Within r2SCAN+rVV10, the reaction N-H* + SiMe3(NEt2) → N-SiMe3* + HNEt2 (SiMe3(NEt2) = (diethylamino)trimethylsilane) on amorphous Si3N4 with 4.3 NH2 and 4.3 NH per 100 Å² of surface (1.16 nm² cell) (remark: one patch of a glass that a learned potential made; the slab has a lower form) is found to have a q_B(reacting H, TS) from Bader charge analysis of 0.46 e and a q_B(reacting Si, TS) from Bader charge analysis of 2.95 e.
The reaction O-H* + RuO4 → O-RuO3(OH)* at a full inhibitor layer of 1,2,4-triazole (bound by triazole + OH* → C2H2N3* + H2O; 3.4 per nm²), less one molecule per cell, on amorphous SiO2 with 4.1 OH per nm² (1.45 nm² cell) was studied in r2SCAN+rVV10 (remark: one patch of a glass that a learned potential made; the slab has a lower form), where its q_B(reacting H, TS) from Bader charge analysis equals 0.65 e and its q_B(reacting Ru, TS) from Bader charge analysis equals 2.44 e.